DFT results

Ti2Ni (I4/mmm), under biaxial strain of -1.2% in the (001) plane by DFT-PBEsol (remark: without LO-TO splitting) → highest zone-center phonon 328 cm-1
RbKHgP (P6_3mc) by HISS (remark: without LO-TO splitting) → highest zone-center phonon 139 cm-1